compound, system, theory, remark, result
a free-standing (101) film of 5 cation layers cut from polar orthorhombic (Pca21) Hf0.5Zr0.5O2, "polar axis c, Hf and Zr in alternate planes, bare", one-shot HSE06 on r2SCAN+rVV10 orbitals and geometries, not checked against measurements; it may have no barrier to the lower form; only metastable; the k-mesh can miss a band edge, ionization potential (IP) on the positive-polarization side 6.37 eV; ionization energy (IE) at the face with negative polarization charge 7.39 eV; electron affinity of the positive polar surface 1.43 eV; EA of the negatively polarized surface 2.45 eV; computed E_gap (counting any surface states) 4.94 eV
Σ13 (320)[001] symmetric tilt grain boundary in β-Sn, -, r2SCAN, not checked against measurements; r2SCAN puts another bulk phase lower; may depend on the cell's size, work of separation (W_sep) 0.74 J m-2
"cesium interstitial in hydrogenated silicon nitride glass (SiN:H), 20 at.% hydrogen", "net charge +1, Fermi energy at midgap, cell average over ground-state sites", r2SCAN, not checked against measurements; the glass is a bond-switching model; the glass settled further in some cells; the guest binds to a flaw of the glass in some cells, solution energy relative to bulk Cs -0.76 eV; E_sol (ref. free Cs atom) -1.44 eV
bare Cu(111) surface relative to amorphous HfO2 with 6.7 OH nm⁻², "initial uptake of methoxo(methyl)bis(methylcyclopentadienyl)hafnium after the inhibitor butylphosphonic acid (100 Pa; a layer with a one-molecule gap in each cell wherever it stays), precursor partial pressure 10 Pa", transition-state theory on optB88-vdW//r2SCAN+rVV10 (no better than guessing on published processes), "r2SCAN+rVV10 missed its lab check on sticking probabilities; first steps on ideal surfaces, not a film's selectivity; one patch of a glass that a learned potential made; this approach missed its lab check on selectivity; uptake on Cu(111) may be too low; uptake on HfO2 is rough", log10(R_Cu(111)/R_HfO2) for uptake at 250 °C -19.9; log10(R_Cu(111)/R_HfO2) for uptake at 350 °C -17.0
Bernal-stacked bilayer BN in the parallel Ab Bc configuration, "stacking order: bottom → top, anions: uppercase", r2SCAN+rVV10, not checked against measurements, "energy of the valence band top at K measured from the vacuum level above -5.973 eV; wavefunction weight on layer 1 from the bottom at the valence band edge E_v 100 %; wavefunction weight on layer 2 from the bottom at the valence band edge E_v 0.00 %; E_C(M) − E_vac,top -0.869 eV; layer-resolved CBM weight (layer 1, numbered bottom to top) 38 %; layer-resolved CBM weight (layer 2, numbered bottom to top) 62 %"
WF* + H* → W* + HF* on W(110), -, r2SCAN+rVV10//rev-vdW-DF2, "the same calculation in rev-vdW-DF2 missed its lab check; probably too high; only an estimate, as no saddle converged", ΔE‡ from the separately adsorbed reactants 2.65 eV
gas-phase dissociative electron attachment e⁻ + Pd(allyl)(OH) → Pd(OH) + allyl⁻, -, B2GP-PLYP-D3(BJ)//ωB97X-D3(BJ), not checked against measurements, "E_th (thermochemical, 0 K) 2.62 eV"
polar orthorhombic Hf0.5Zr0.5O2 (space group 29) with a cation-site Si fraction of 3.12%, "stress-free, single Zr16Hf15SiO64 special quasirandom structure, collective polarization reversal through the Pbcm intermediate with oxygen crossing the cation planes", r2SCAN, not checked against measurements, energy barrier for polarization reversal 171.3 meV per formula unit; energy difference between the reversed and initial states at fixed dopant positions 0.4 meV per formula unit; half of the polarisation reversal 2P_s along the c-axis 73.2 μC/cm2